When an extra Br atom in amorphous Ru50Ta50 (in one cell, at the most stable site, with nearby atoms Ru 2.43, Ru 2.56, Ta 2.57, Ru 2.58, Ta 2.72, Ta 2.73 Å away) is calculated with r2SCAN (remark: a learned potential made the glass), the ω_min of the three Br vibrational modes in the frozen-host approximation is 146 cm⁻¹, the second-highest of the three vibrational frequencies of Br in the frozen host is 169 cm⁻¹ and the ω_max of the three Br vibrational modes in the frozen-host approximation is 206 cm⁻¹.